DFT results

clean (-111)-oriented monoclinic ZrO2 surface, C atom (in C2H6ClSi; bonded to 3 H and Si; one of 2 alike) of reacted SiMe2Cl2 (split into C2H6ClSi (on O and Zr) and Cl (on Zr)), at a coverage of 0.75/nm² by r²SCAN+rVV10 (remark: other products may be lower) -> internuclear distance of the carbon-hydrogen bond 1.09 Å, internuclear distance of the carbon-silicon bond 1.84 Å, height h above the top non-H atom of the adsorbate-free slab 2.8 Å
bare (0001) surface of α-Al2O3, C atom (in C11H10Co2O5; bonded to 3 H and C; one of 3 alike) of the adsorbed product of the step CCTBA → CO* + C11H10Co2O5* (CCTBA dissociates at its Co-C bond), at a coverage of 0.73/nm² by r²SCAN+rVV10 (remark: the product may have lower forms) -> internuclear distance of the carbon-hydrogen bond 1.09 Å, interatomic distance between bonded C atoms 1.54 Å, height h above the top non-H atom of the adsorbate-free slab 4.4 Å
hydroxylated wz-ZnO(0001) (5.6 μ-OH nm⁻²), C atom (bonded to 2 H, C and Zn, and to Zn of the surface) of intact adsorbed ZnEt2, at a coverage of 0.92/nm² by r²SCAN+rVV10 (remark: the slab has an unscreened polarization field; at best metastable, as a reacted form is lower; a bond of the surface opens) -> internuclear distance of the carbon-hydrogen bond 1.10 Å, interatomic distance between bonded C atoms 1.53 Å, internuclear distance of the carbon-zinc bond 2.09 Å, carbon–zinc bond distance to the surface 2.25 Å, height h above the top non-H atom of the adsorbate-free slab 1.0 Å
fluorinated m-HfO2(001) with 7.6 bridging F/nm², C atom (bonded to 3 H and C; one of 2 alike) of intact adsorbed acetylacetone (enol), at a coverage of 0.95/nm² by r²SCAN+rVV10 (remark: one of several forms of this termination; the surface is metastable, as it has a lower form) -> internuclear distance of the carbon-hydrogen bond 1.09 Å, interatomic distance between bonded C atoms 1.49 Å, height h above the top non-H atom of the adsorbate-free slab 2.1 Å
α-cristobalite SiO2(101) surface with 4.9 OCH3 groups per nm², surface C atom (bonded to 3 H, and to Br of the adsorbate; 0.4 Å above the adsorbate-free surface's top heavy atom) beside reacted HBr (split into CH3Br (with CH3 from the slab, with no bond to the surface) and H (on O)), at a coverage of 0.61/nm² by r²SCAN+rVV10 (remark: other products may be lower) -> internuclear distance of the carbon-hydrogen bond 1.08 Å, length of the C-Br bond to the adsorbed species 1.96 Å